Calculated properties

Task: estimate the transition-state theory on rev-vdW-DF2//r2SCAN+rVV10 (no better than guessing on published processes) result for the initial uptake of bis(ethylcyclopentadienyl)ruthenium with no inhibitor on uncovered Ru(0001) compared with hydroxyl-covered monoclinic ZrO2(-111), bridging OH density 4.5 nm⁻² (precursor at 10 Pa) (remark: this method missed its lab check on sticking probabilities; first steps on ideal surfaces, not a film's selectivity; this approach missed its lab check on selectivity; uptake on Ru(0001) may be too high; uptake on ZrO2 may be too high).
Answer: log10[uptake rate on Ru(0001) / uptake rate on ZrO2] at 150 °C 16.9, log10[uptake rate on Ru(0001) / uptake rate on ZrO2] at 250 °C 14.8 and log10[uptake rate on Ru(0001) / uptake rate on ZrO2] at 350 °C 13.3